Relaxed structures from a DFT study of interstitial H in amorphous In-Sn oxide (In:Sn = 5:1)

They can include metastable forms and reference structures, such as a clean host or a free molecule. Learned potentials proposed many of the starting structures, and made any amorphous part.

A periodic cell (HIn50O95Sn10, charge +1), relaxed in r2SCAN:
156
Lattice="12.6309 0 0 0 12.6309 0 0 0 12.6309" pbc="T T T"
In 8.316 1.7 0.026
In 10.2 11.311 0.087
O 8.38 10.316 0.308
O 2.759 1.382 0.487
In 4.892 1.605 0.507
O 4.522 11.407 0.632
O 1.74 4.229 0.713
O 6.663 0.644 0.784
O 2.785 8.928 0.872
In 6.572 11.147 0.902
In 8.232 8.2 1.043
O 6.191 8.835 0.957
O 7.778 3.471 1.06
O 10.358 8.528 1.136
O 11.886 11.839 1.121
O 7.37 6.218 1.347
O 9.588 0.723 1.46
O 4.175 6.519 1.492
In 11.412 1.73 1.6
In 9.318 4.932 1.556
O 0.462 6.473 1.558
In 3.759 4.425 1.665
O 11.097 3.745 2.044
O 1.655 11.825 2.001
In 2.284 7.348 2.089
In 3.456 10.495 2.222
O 4.546 2.587 2.452
In 0.413 4.44 2.527
In 2.691 1.29 2.591
O 0.695 2.091 2.687
In 11.505 7.688 2.722
In 5.915 7.267 2.813
O 10.265 6.145 2.942
Sn 12.44 11.134 2.876
O 0.258 9.216 2.956
O 7.429 11.404 3.062
O 7.938 8.117 3.163
O 2.384 4.64 3.278
O 4.064 12.414 3.265
In 6.538 3.564 3.445
O 4.963 9.037 3.385
In 9.061 0.317 3.478
O 8.459 4.48 3.535
O 5.208 5.282 3.534
O 10.395 11.176 3.481
O 7.32 1.638 3.832
O 10.863 1.579 3.817
In 8.779 9.86 3.974
O 2.803 7.354 4.053
O 2.541 10.079 4.156
In 5.977 12.451 4.253
In 10.136 3.591 4.393
O 0.051 6.802 4.367
In 8.931 6.578 4.466
O 0.352 12.255 4.457
O 12.378 3.814 4.642
Sn 0.167 1.745 4.656
O 2.292 1.519 4.822
Sn 3.365 5.508 4.79
O 10.224 8.411 4.774
In 1.21 8.54 4.891
In 2.746 11.957 4.959
In 4.318 9.011 5.34
O 7.162 6.753 5.536
O 8.221 0.075 5.569
O 6.842 3.731 5.581
O 4.692 11.215 5.603
O 10.268 5.393 5.72
O 7.883 9.862 5.825
O 5.503 1.139 5.896
Sn 12.409 5.501 5.889
O 4.192 4.138 6.026
Sn 7.481 1.929 6.065
O 9.443 2.595 6.104
O 4.4 6.731 6.062
O 12.622 9.7 6.086
O 1.795 5.588 6.169
In 3.583 2.265 6.409
In 12.239 11.748 6.423
O 12.219 1.256 6.538
In 5.969 5.32 6.537
O 2.562 8.775 6.657
Sn 10.883 8.777 6.694
O 1.972 12.032 6.859
In 7.358 8.244 6.986
O 10.434 10.82 6.968
O 5.478 9.058 7.101
In 8.436 11.339 7.112
O 12.052 7.089 7.15
O 9.307 7.661 7.433
O 11.863 4.338 7.539
In 4.967 12.049 7.484
In 2.749 6.871 7.578
In 10.727 2.398 7.735
O 1.943 2.728 7.76
In 9.89 5.65 7.831
O 3.882 1.053 8.097
O 7.428 2.05 8.075
In 1.905 10.305 8.069
O 6.833 12.009 8.226
O 7.345 5.461 8.264
In 1.273 0.871 8.504
O 0.18 11.635 8.519
O 11.474 9.036 8.686
O 4.341 6.818 8.903
O 3.902 10.819 8.918
O 10.046 0.766 8.96
O 9.527 3.858 8.975
In 0.822 4.019 8.968
O 1.346 6.046 8.977
In 4.893 8.877 9.05
Sn 12.534 7.434 9.19
O 8.894 10.9 9.248
O 7.032 8.594 9.293
O 1.614 8.664 9.275
O 12.244 2.145 9.359
Sn 7.366 3.574 9.357
O 5.308 3.843 9.494
In 11.025 10.905 9.45
In 8.023 0.352 9.639
In 3.873 2.27 9.743
O 10.791 6.395 9.728
In 7.294 6.676 10.085
O 2.081 1.18 10.446
O 2.634 3.883 10.38
In 4.001 5.442 10.444
O 7.278 2.003 10.736
Sn 11.058 1.205 10.766
Sn 8.084 9.822 10.767
H 5.837 1.066 10.883
In 10.425 4.543 10.876
O 7.937 4.83 10.906
O 4.876 0.85 11.029
O 12.621 4.339 11.004
O 4.196 9.115 10.993
O 6.51 11.028 11.112
In 4.278 11.292 11.128
O 11.834 12.012 11.091
O 10.234 9.773 11.16
O 0.065 7.701 11.31
O 9.264 0.134 11.45
O 5.655 6.373 11.41
In 2.027 8.856 11.364
O 2.142 10.953 11.402
O 8.374 7.888 11.479
O 2.725 6.76 11.68
O 10.114 2.675 11.759
In 10.591 7.759 11.781
In 1.534 2.737 11.86
In 0.877 5.844 12.143
O 12.526 1.53 12.425
O 10.318 5.795 12.518
In 1.083 12.326 12.486
O 4.816 3.75 12.558
In 6.613 4.821 12.587
In 4.655 7.882 12.587

A periodic cell (HIn50O95Sn10, charge +1), relaxed in HSE06:
156
Lattice="12.6309 0 0 0 12.6309 0 0 0 12.6309" pbc="T T T"
In 8.315 1.708 0.013
In 10.191 11.309 0.042
O 8.383 10.318 0.311
O 2.75 1.343 0.472
In 4.883 1.614 0.504
O 6.652 0.647 0.747
O 1.754 4.204 0.704
O 4.534 11.356 0.656
O 2.787 8.903 0.894
In 6.58 11.152 0.893
O 7.829 3.489 1.032
In 8.248 8.198 1.038
O 6.199 8.8 0.97
O 10.368 8.489 1.099
O 11.872 11.752 1.094
O 7.388 6.221 1.349
O 9.599 0.757 1.461
O 4.194 6.5 1.48
In 11.399 1.776 1.589
In 9.344 4.942 1.558
O 0.501 6.457 1.557
In 3.78 4.406 1.67
O 11.145 3.783 2.005
O 1.624 11.819 2.018
In 2.329 7.307 2.095
In 3.433 10.483 2.229
O 4.479 2.546 2.439
In 0.45 4.409 2.514
In 2.673 1.258 2.576
O 0.69 2.077 2.693
In 11.55 7.66 2.655
In 5.935 7.277 2.786
O 10.253 6.188 2.93
Sn 12.389 11.137 2.88
O 0.21 9.236 2.987
O 7.405 11.431 3.079
O 7.949 8.14 3.158
O 2.399 4.675 3.259
O 4.041 12.395 3.278
O 4.949 8.996 3.407
In 9.048 0.335 3.468
In 6.583 3.596 3.48
O 8.503 4.476 3.535
O 5.234 5.27 3.514
O 10.355 11.191 3.478
O 10.854 1.614 3.807
O 7.316 1.655 3.831
In 8.758 9.873 3.996
O 2.783 7.343 4.064
O 2.541 10.078 4.163
In 5.953 12.474 4.247
In 10.145 3.599 4.431
O 0.035 6.83 4.381
In 8.963 6.609 4.473
O 0.302 12.249 4.455
O 12.388 3.813 4.637
Sn 0.151 1.733 4.653
O 2.27 1.495 4.829
Sn 3.372 5.506 4.786
O 10.181 8.434 4.832
In 1.2 8.555 4.881
In 2.743 11.948 4.972
In 4.318 9.018 5.352
O 8.255 0.102 5.575
O 6.859 3.732 5.591
O 7.204 6.745 5.554
O 4.683 11.224 5.626
O 10.295 5.401 5.718
O 7.872 9.883 5.849
O 5.524 1.14 5.885
Sn 12.425 5.506 5.876
O 4.199 4.115 5.979
Sn 7.487 1.929 6.071
O 9.446 2.601 6.117
O 4.405 6.702 6.059
O 12.613 9.689 6.1
O 1.803 5.585 6.156
In 3.565 2.264 6.396
In 12.239 11.739 6.432
O 12.208 1.252 6.53
In 5.981 5.321 6.521
O 2.559 8.768 6.66
Sn 10.881 8.774 6.713
O 1.955 12.021 6.859
In 7.37 8.246 6.983
O 10.438 10.817 6.995
O 5.476 9.014 7.1
In 8.449 11.36 7.111
O 12.021 7.066 7.17
O 11.892 4.338 7.529
O 9.306 7.66 7.47
In 4.982 12.059 7.495
In 2.758 6.865 7.557
In 10.724 2.426 7.74
O 1.949 2.724 7.777
In 9.987 5.686 7.836
O 3.911 1.071 8.068
O 7.437 2.091 8.069
In 1.917 10.309 8.072
O 6.853 12.049 8.216
O 7.236 5.455 8.291
In 1.234 0.882 8.496
O 0.176 11.638 8.519
O 11.484 9.028 8.691
O 4.3 6.838 8.918
O 3.914 10.815 8.919
O 10.039 0.808 8.961
O 9.53 3.923 8.96
In 0.836 4.027 8.975
O 1.35 6.056 8.951
In 4.892 8.877 9.051
Sn 12.558 7.445 9.202
O 7.022 8.596 9.294
O 1.599 8.698 9.297
O 8.887 10.924 9.262
O 12.233 2.155 9.358
Sn 7.335 3.597 9.355
In 11.02 10.889 9.442
O 5.28 3.82 9.527
In 8.041 0.394 9.621
In 3.852 2.26 9.728
O 10.834 6.408 9.746
In 7.273 6.681 10.083
O 2.071 1.201 10.409
O 2.634 3.886 10.395
In 4.001 5.441 10.435
O 7.287 2.015 10.72
Sn 11.055 1.204 10.755
Sn 8.075 9.82 10.757
H 5.808 1.032 10.885
In 10.434 4.54 10.868
O 7.915 4.84 10.89
O 4.852 0.834 11.029
O 0 4.343 11.002
O 4.185 9.106 10.996
O 10.216 9.762 11.142
O 6.489 10.976 11.137
O 11.808 12.014 11.069
In 4.272 11.271 11.158
O 0.077 7.691 11.318
O 9.258 0.149 11.447
O 5.645 6.365 11.411
In 2.029 8.848 11.379
O 8.363 7.897 11.465
O 2.143 10.945 11.452
O 10.13 2.672 11.735
O 2.726 6.754 11.68
In 10.587 7.745 11.75
In 1.534 2.71 11.858
In 0.9 5.83 12.139
O 12.527 1.502 12.435
O 10.29 5.79 12.492
In 1.058 12.295 12.524
O 4.864 3.742 12.601
In 6.638 4.831 12.59
In 4.663 7.878 12.584

A periodic cell (HIn50O95Sn10, charge -1), relaxed in r2SCAN:
156
Lattice="12.6309 0 0 0 12.6309 0 0 0 12.6309" pbc="T T T"
In 8.391 1.787 0.031
O 0.159 1.409 0.072
In 5.117 1.799 0.208
O 8.273 10.335 0.183
O 3.09 1.828 0.621
O 6.72 0.641 0.674
O 1.659 4.163 0.706
O 4.421 11.316 0.675
In 6.474 11.177 0.943
O 7.964 3.577 0.972
In 8.203 8.286 1.029
O 2.815 8.773 0.968
O 11.769 11.696 1.109
O 7.537 6.295 1.21
O 6.139 8.836 1.189
O 10.283 8.427 1.273
O 9.613 0.637 1.355
In 3.713 4.276 1.48
In 9.406 5.094 1.514
O 4.346 6.397 1.5
In 11.445 1.688 1.576
O 0.462 6.431 1.571
O 1.588 11.748 1.931
O 11.039 3.682 2.048
In 2.389 7.08 2.085
O 5.092 2.916 2.254
In 3.405 10.378 2.295
In 2.565 0.991 2.4
In 0.4 4.406 2.543
O 0.773 2.099 2.711
In 11.55 7.66 2.763
In 5.925 7.399 2.949
Sn 12.36 11.13 2.885
O 0.204 9.243 3.037
O 10.421 6.055 3.053
O 7.389 11.47 3.061
O 2.464 4.806 3.155
O 7.968 8.174 3.205
O 4 12.358 3.276
In 9.086 0.322 3.469
In 6.587 3.702 3.462
O 8.395 4.764 3.47
O 5.007 9.193 3.55
O 10.34 11.191 3.572
O 10.951 1.498 3.75
O 8.033 2.094 3.803
O 5.335 5.555 3.857
O 2.859 7.406 4.061
In 9.964 3.513 4.193
In 8.744 9.891 4.162
O 2.503 10.088 4.251
O 0.098 6.786 4.38
In 5.941 12.288 4.355
In 8.949 6.613 4.5
O 0.353 12.218 4.458
Sn 0.206 1.742 4.639
O 12.37 3.797 4.585
O 2.311 1.498 4.846
Sn 3.421 5.553 4.794
O 10.213 8.428 4.839
In 1.189 8.522 4.908
In 2.668 11.987 5.032
O 5.609 1.474 5.307
In 4.228 8.999 5.432
O 8.08 0.109 5.593
O 6.994 3.901 5.578
O 7.181 6.977 5.62
O 10.248 5.365 5.747
O 4.611 11.317 5.662
Sn 12.388 5.448 5.866
Sn 7.529 2.034 5.98
O 9.501 2.624 6.02
O 4.215 4.151 6.021
O 7.862 10.148 6.01
O 1.806 5.527 6.12
O 4.374 6.795 6.178
O 12.629 9.673 6.179
In 3.772 2.196 6.298
O 12.277 1.212 6.508
In 6.003 5.433 6.461
In 12.175 11.714 6.451
O 2.494 8.692 6.696
Sn 10.872 8.734 6.765
O 1.867 11.952 6.946
O 10.405 10.761 6.997
O 12.116 7.058 7.109
In 7.342 8.477 7.053
O 5.341 9.304 7.226
In 8.588 11.691 7.414
O 12.004 4.207 7.457
O 9.278 7.673 7.457
In 10.78 2.41 7.565
In 2.69 6.765 7.614
In 4.954 11.626 7.653
In 9.717 5.594 7.784
O 4.27 0.95 7.88
O 2.139 2.502 7.933
O 7.251 2.09 7.975
In 1.72 10.157 8.088
O 7.432 5.458 8.23
O 6.803 11.937 8.421
O 9.898 0.6 8.478
In 1.139 0.729 8.567
O 0.069 11.5 8.608
O 11.5 8.897 8.738
O 9.533 3.709 8.92
In 0.859 3.859 8.959
O 1.334 5.879 8.975
O 4.242 6.708 8.979
O 3.682 10.707 9.043
In 4.726 8.721 9.143
Sn 12.514 7.248 9.168
O 6.895 8.468 9.159
O 12.104 2.011 9.264
Sn 7.345 3.58 9.275
O 1.613 8.48 9.285
O 5.277 3.814 9.368
O 8.921 10.536 9.412
In 3.849 2.13 9.545
O 10.796 6.19 9.566
In 11.013 10.674 9.622
In 7.448 6.697 10.085
In 6.903 0.349 10.197
Sn 10.521 1.147 10.312
O 2.659 3.706 10.393
O 2.019 0.937 10.478
In 4.077 5.265 10.53
Sn 7.701 9.74 10.75
In 10.442 4.485 10.823
O 8.063 4.858 10.841
O 4.806 0.773 10.899
O 7.226 2.285 10.858
O 0.001 4.173 10.949
O 11.54 12.255 11.04
O 4.084 9.085 11.087
O 6.273 11.178 11.101
O 8.911 0.161 11.236
In 4.002 11.345 11.193
O 0.084 7.51 11.272
O 8.668 7.924 11.343
O 5.744 6.385 11.352
In 1.996 8.646 11.419
O 1.92 10.751 11.447
H 6.447 8.776 11.52
O 10.896 9.829 11.525
O 10.197 2.566 11.67
In 1.572 2.598 11.848
O 2.724 6.582 11.768
In 10.706 7.814 11.924
In 0.796 5.697 12.142
O 4.859 3.914 12.318
In 0.706 12.104 12.297
In 6.721 4.865 12.541
O 10.582 5.75 12.486
In 4.745 7.839 12.609
In 10.042 11.443 12.618

A periodic cell (HIn50O95Sn10, charge -1), relaxed in HSE06:
156
Lattice="12.6309 0 0 0 12.6309 0 0 0 12.6309" pbc="T T T"
In 8.412 1.788 0.012
O 0.216 1.363 0.138
In 5.133 1.816 0.201
O 8.263 10.325 0.201
O 6.727 0.648 0.632
O 3.12 1.843 0.645
O 1.675 4.151 0.701
O 4.445 11.277 0.702
O 8.016 3.582 0.928
In 8.21 8.269 1.035
O 2.814 8.762 0.98
In 6.488 11.191 0.955
O 11.741 11.613 1.108
O 7.583 6.277 1.187
O 10.289 8.383 1.242
O 6.139 8.782 1.198
O 9.635 0.654 1.354
In 3.731 4.269 1.47
In 9.435 5.095 1.501
O 4.336 6.384 1.491
In 11.448 1.713 1.58
O 0.494 6.407 1.571
O 1.553 11.713 1.929
O 11.087 3.703 2.043
In 2.409 7.069 2.086
O 5.156 2.968 2.229
In 3.393 10.36 2.31
In 2.51 0.941 2.352
In 0.447 4.378 2.549
O 0.787 2.09 2.741
In 11.596 7.625 2.699
Sn 12.316 11.12 2.901
O 10.408 6.088 3.038
In 5.917 7.434 2.957
O 0.161 9.246 3.063
O 7.344 11.502 3.071
O 2.492 4.799 3.152
O 7.963 8.196 3.208
O 3.945 12.364 3.278
In 6.62 3.733 3.447
In 9.078 0.336 3.472
O 8.435 4.756 3.466
O 4.976 9.196 3.568
O 10.299 11.198 3.568
O 10.954 1.518 3.74
O 8.029 2.095 3.799
O 5.351 5.604 3.866
O 2.834 7.401 4.06
In 9.988 3.522 4.198
In 8.732 9.896 4.19
O 2.486 10.089 4.262
In 5.886 12.307 4.336
O 0.078 6.796 4.39
In 8.971 6.629 4.492
O 0.317 12.211 4.455
O 12.378 3.799 4.586
Sn 0.198 1.737 4.656
Sn 3.425 5.566 4.79
O 2.281 1.481 4.905
O 10.167 8.444 4.894
In 1.168 8.523 4.916
In 2.641 11.985 5.043
O 5.612 1.456 5.324
In 4.208 9.012 5.449
O 6.973 3.895 5.541
O 8.128 0.132 5.601
O 7.223 6.983 5.636
O 4.59 11.334 5.673
O 10.258 5.387 5.762
Sn 12.389 5.456 5.872
Sn 7.539 2.043 5.953
O 9.505 2.655 6.013
O 4.212 4.151 5.99
O 7.863 10.162 6.032
O 1.809 5.545 6.105
O 4.375 6.792 6.177
O 12.604 9.67 6.177
In 3.769 2.205 6.298
In 6.017 5.444 6.409
O 12.245 1.197 6.502
In 12.174 11.704 6.472
O 2.48 8.69 6.705
Sn 10.863 8.734 6.787
O 10.407 10.764 7.048
O 1.842 11.939 6.953
O 12.114 7.063 7.114
In 7.348 8.487 7.058
O 5.34 9.3 7.22
O 12.036 4.191 7.441
In 8.587 11.714 7.415
O 9.273 7.688 7.503
In 10.771 2.429 7.564
In 2.694 6.76 7.602
In 4.956 11.65 7.657
In 9.699 5.617 7.786
O 4.248 0.96 7.877
O 7.248 2.144 7.925
O 2.127 2.506 7.947
In 1.73 10.164 8.104
O 7.407 5.459 8.219
O 6.8 11.981 8.416
O 9.873 0.632 8.483
In 1.123 0.741 8.568
O 0.072 11.501 8.626
O 11.5 8.889 8.748
O 9.534 3.742 8.902
In 0.866 3.866 8.96
O 1.332 5.886 8.956
O 4.211 6.728 8.992
O 3.7 10.706 9.043
In 4.73 8.725 9.139
Sn 12.52 7.248 9.165
O 6.885 8.469 9.159
O 12.088 2.007 9.256
Sn 7.335 3.583 9.257
O 1.593 8.502 9.3
O 5.272 3.796 9.388
O 8.905 10.556 9.439
In 3.835 2.121 9.553
O 10.82 6.178 9.553
In 11.002 10.661 9.615
In 7.427 6.696 10.076
In 6.902 0.329 10.223
Sn 10.523 1.131 10.301
O 2.669 3.711 10.411
O 2.023 0.976 10.453
In 4.089 5.258 10.521
O 7.263 2.263 10.816
In 10.457 4.477 10.8
O 8.038 4.856 10.81
Sn 7.704 9.724 10.757
O 4.8 0.762 10.912
O 0.019 4.165 10.948
O 11.54 12.249 11.041
O 4.089 9.076 11.089
O 6.279 11.165 11.103
In 4.022 11.324 11.217
O 8.926 0.155 11.25
O 0.086 7.495 11.274
O 8.664 7.915 11.32
O 5.739 6.38 11.352
In 2.005 8.641 11.412
H 6.454 8.77 11.525
O 10.867 9.821 11.509
O 1.939 10.751 11.482
O 10.215 2.558 11.635
O 2.724 6.585 11.758
In 1.579 2.578 11.851
In 10.698 7.8 11.893
In 0.822 5.686 12.13
O 4.892 3.914 12.318
In 0.665 12.043 12.329
In 6.747 4.865 12.53
O 10.573 5.738 12.454
In 4.742 7.824 12.608
In 10.028 11.432 12.604

A periodic cell (HIn50O95Sn10, charge +1), relaxed in r2SCAN:
156
Lattice="12.6309 0 0 0 12.6309 0 0 0 12.6309" pbc="T T T"
In 8.421 1.777 0.03
In 4.698 7.813 0.047
In 10.045 11.411 0.036
O 0.088 1.363 0.07
In 5.102 1.693 0.314
O 8.291 10.32 0.296
O 6.77 0.574 0.577
O 3.07 1.892 0.679
O 1.605 4.193 0.712
O 4.454 11.346 0.689
O 7.997 3.575 0.978
O 2.841 8.77 1.002
In 6.496 11.108 0.989
O 11.851 11.234 0.955
In 8.251 8.274 1.088
O 10.348 8.42 1.1
O 6.17 8.822 1.08
O 9.723 0.623 1.336
O 7.476 6.287 1.309
In 3.679 4.191 1.451
In 9.409 5.116 1.547
O 4.339 6.313 1.5
In 11.454 1.818 1.606
O 0.475 6.455 1.623
O 1.573 11.81 1.914
O 11.067 3.781 2.1
In 2.422 7.054 2.106
O 5.12 2.902 2.26
In 3.425 10.388 2.31
In 2.561 1.016 2.465
In 0.434 4.451 2.626
O 0.773 2.147 2.721
In 11.593 7.711 2.666
Sn 12.369 11.134 2.845
In 5.969 7.376 2.929
O 10.37 6.209 3.014
O 0.224 9.258 3.086
O 7.402 11.488 3.064
O 2.503 4.779 3.175
O 7.981 8.223 3.216
O 4.019 12.357 3.28
In 6.635 3.735 3.413
In 9.11 0.344 3.451
O 8.448 4.791 3.492
O 5.03 9.164 3.514
O 10.356 11.212 3.51
O 10.96 1.539 3.76
O 8.069 2.123 3.775
O 5.383 5.576 3.906
O 2.875 7.39 4.076
In 8.754 9.932 4.188
O 2.538 10.087 4.249
In 9.972 3.533 4.252
O 0.086 6.784 4.388
O 0.363 12.236 4.425
In 5.969 12.28 4.383
In 8.98 6.668 4.527
O 12.382 3.806 4.635
Sn 0.217 1.756 4.651
O 2.329 1.501 4.838
Sn 3.445 5.549 4.816
In 1.216 8.516 4.908
O 10.198 8.481 4.902
In 2.708 11.979 5.043
O 5.612 1.47 5.317
In 4.288 8.992 5.433
O 8.088 0.146 5.54
O 7.014 3.924 5.518
O 7.257 7.061 5.692
O 4.643 11.293 5.682
O 10.26 5.39 5.767
Sn 7.53 2.069 5.941
Sn 12.4 5.469 5.891
O 7.82 10.2 6.002
O 9.514 2.618 6.06
O 4.236 4.176 6.086
O 1.819 5.543 6.146
O 4.402 6.814 6.182
O 0.053 9.656 6.217
In 3.797 2.209 6.3
In 6.065 5.484 6.379
In 12.224 11.712 6.394
O 12.309 1.223 6.525
O 2.542 8.709 6.705
Sn 10.898 8.77 6.789
O 10.434 10.816 6.938
O 1.892 11.955 6.939
O 12.07 7.04 7.177
In 7.407 8.565 7.158
O 5.395 9.293 7.262
In 8.562 11.759 7.345
O 11.992 4.245 7.508
In 10.806 2.405 7.593
In 2.728 6.785 7.611
O 9.307 7.731 7.568
In 4.971 11.643 7.674
In 9.791 5.675 7.82
O 4.251 0.962 7.892
O 7.214 2.187 7.908
O 2.131 2.511 7.963
In 1.719 10.159 8.081
O 7.401 5.426 8.246
O 6.796 12.087 8.409
O 9.935 0.595 8.531
In 1.103 0.745 8.533
O 0.078 11.53 8.572
O 11.581 8.966 8.748
O 9.598 3.774 8.932
In 0.872 3.886 8.972
O 1.381 5.904 9.023
O 4.277 6.703 8.999
O 8.86 10.494 9.069
O 3.704 10.713 9.067
Sn 12.56 7.297 9.202
In 4.732 8.754 9.159
O 12.113 2.021 9.308
Sn 7.512 3.548 9.267
O 1.669 8.491 9.31
O 6.884 8.534 9.347
In 10.918 10.782 9.425
In 3.723 1.978 9.606
O 5.342 3.723 9.664
O 10.787 6.308 9.696
In 7.258 6.633 10.059
In 6.921 0.237 10.302
Sn 10.591 1.093 10.373
O 2.681 3.68 10.427
O 1.969 0.958 10.502
H 5.409 3.515 10.624
In 3.857 5.398 10.582
Sn 8.053 9.764 10.73
O 7.329 2.219 10.802
In 10.449 4.471 10.841
O 4.832 0.669 10.941
O 8.034 4.859 10.866
O 12.627 4.194 10.96
O 11.559 12.114 11.034
O 4.13 9.043 11.123
O 6.415 10.918 11.096
O 8.955 0.077 11.247
O 10.179 9.78 11.189
In 4.044 11.261 11.221
O 0.022 7.624 11.308
O 5.633 6.352 11.404
O 8.354 7.855 11.472
In 1.989 8.667 11.456
O 1.962 10.747 11.458
O 10.217 2.545 11.684
In 10.553 7.752 11.738
O 2.596 6.606 11.839
In 1.498 2.621 11.884
In 0.625 5.748 12.222
O 4.922 3.8 12.301
In 0.736 12.079 12.322
O 10.607 5.739 12.493
In 6.705 4.877 12.6

A periodic cell (HIn50O95Sn10, charge +1), relaxed in HSE06:
156
Lattice="12.6309 0 0 0 12.6309 0 0 0 12.6309" pbc="T T T"
In 8.431 1.784 0.008
In 4.702 7.816 0.042
In 10.025 11.42 0.032
O 0.135 1.353 0.112
In 5.123 1.716 0.312
O 8.293 10.312 0.318
O 6.771 0.58 0.547
O 3.101 1.881 0.7
O 1.643 4.183 0.702
O 4.476 11.296 0.706
O 8.034 3.582 0.94
O 2.843 8.758 1.008
In 6.512 11.117 0.996
O 11.812 11.259 0.978
In 8.262 8.261 1.093
O 10.355 8.389 1.085
O 6.175 8.788 1.096
O 9.72 0.648 1.337
O 7.502 6.277 1.303
In 3.71 4.197 1.452
In 9.429 5.106 1.543
O 4.324 6.31 1.478
In 11.455 1.82 1.606
O 0.505 6.425 1.615
O 1.543 11.78 1.921
O 11.11 3.788 2.087
In 2.437 7.047 2.107
O 5.169 2.94 2.244
In 3.424 10.366 2.323
In 2.526 0.972 2.438
In 0.475 4.411 2.616
In 11.626 7.676 2.62
O 0.78 2.127 2.74
In 5.974 7.398 2.927
Sn 12.334 11.126 2.86
O 10.348 6.24 2.995
O 0.178 9.259 3.101
O 7.367 11.511 3.079
O 2.523 4.771 3.17
O 7.98 8.238 3.219
O 3.982 12.35 3.286
In 6.657 3.753 3.411
In 9.098 0.352 3.454
O 8.482 4.771 3.493
O 5.001 9.148 3.533
O 10.32 11.218 3.51
O 10.959 1.554 3.753
O 8.06 2.114 3.784
O 5.384 5.606 3.889
O 2.846 7.381 4.075
In 8.747 9.932 4.208
In 9.988 3.528 4.26
O 2.522 10.083 4.253
O 0.067 6.799 4.4
O 0.324 12.226 4.427
In 5.935 12.292 4.38
In 8.997 6.671 4.524
O 12.397 3.804 4.632
Sn 0.21 1.746 4.659
Sn 3.449 5.556 4.806
O 2.308 1.476 4.868
In 1.197 8.519 4.909
O 10.161 8.488 4.948
In 2.691 11.968 5.051
O 5.611 1.455 5.332
In 4.274 8.992 5.448
O 6.985 3.912 5.497
O 8.102 0.155 5.561
O 7.283 7.037 5.697
O 4.629 11.301 5.696
O 10.272 5.397 5.771
Sn 7.532 2.071 5.931
Sn 12.404 5.472 5.888
O 4.224 4.168 6.05
O 7.835 10.197 6.024
O 9.51 2.637 6.058
O 1.819 5.559 6.13
O 4.402 6.8 6.176
O 0.04 9.648 6.227
In 3.792 2.211 6.287
In 6.069 5.479 6.363
In 12.222 11.704 6.413
O 12.286 1.213 6.517
O 2.533 8.702 6.708
Sn 10.888 8.77 6.806
O 1.873 11.944 6.941
O 10.439 10.815 6.967
In 7.405 8.549 7.141
O 12.05 7.033 7.186
O 5.398 9.272 7.251
In 8.563 11.761 7.357
O 12.011 4.238 7.497
In 10.8 2.421 7.588
In 2.729 6.78 7.594
O 9.299 7.733 7.594
In 4.968 11.674 7.679
In 9.813 5.694 7.819
O 4.229 0.978 7.886
O 7.205 2.23 7.881
O 2.115 2.514 7.979
In 1.729 10.163 8.082
O 7.356 5.428 8.248
O 6.79 12.1 8.414
O 9.909 0.635 8.524
In 1.086 0.756 8.54
O 0.082 11.531 8.587
O 11.564 8.952 8.759
O 9.592 3.814 8.918
In 0.875 3.894 8.972
O 1.375 5.914 8.999
O 4.246 6.735 9.003
O 8.873 10.544 9.109
O 3.722 10.712 9.065
Sn 12.562 7.298 9.202
In 4.75 8.767 9.157
O 12.095 2.02 9.299
Sn 7.506 3.559 9.255
O 1.637 8.52 9.322
O 6.893 8.537 9.34
In 10.932 10.763 9.444
In 3.72 1.983 9.604
O 5.339 3.712 9.673
O 10.809 6.301 9.693
In 7.25 6.637 10.052
In 6.92 0.226 10.314
Sn 10.579 1.084 10.352
O 2.698 3.693 10.435
O 1.972 0.987 10.486
H 5.406 3.524 10.634
In 3.866 5.41 10.567
Sn 8.063 9.757 10.73
O 7.354 2.205 10.767
In 10.469 4.464 10.827
O 8.01 4.862 10.843
O 4.826 0.656 10.942
O 0.015 4.197 10.96
O 11.551 12.123 11.037
O 4.133 9.047 11.12
O 6.44 10.909 11.101
O 10.178 9.774 11.204
In 4.05 11.256 11.241
O 8.961 0.081 11.256
O 0.027 7.606 11.31
O 5.631 6.355 11.398
In 1.996 8.672 11.444
O 8.356 7.862 11.46
O 1.97 10.754 11.498
O 10.225 2.538 11.645
In 10.555 7.737 11.732
O 2.602 6.618 11.81
In 1.525 2.609 11.887
In 0.672 5.74 12.206
O 4.958 3.798 12.305
In 0.705 12.054 12.347
O 10.573 5.728 12.47
In 6.729 4.884 12.589
